Computed values

At the PBE0@PBE level, CsAsF6 [R-3] shows a calculated minimum vertical band gap of 9.154 eV.

According to PBE+D3(BJ), PbMg7Se6Te2 [Amm2] (uniaxial [001] strain of -1.2%) has a calculated minimum vertical band gap of 2.189 eV.

According to PBE0@PBE, ZrHf2O6 [P-3m1] has a calculated minimum vertical band gap of 6.256 eV.

According to DFT-LDA, ZnHgS2 [P3m1] ((0001)-plane biaxial strain: -1.2%) has a calculated minimum vertical band gap of 0.467 eV.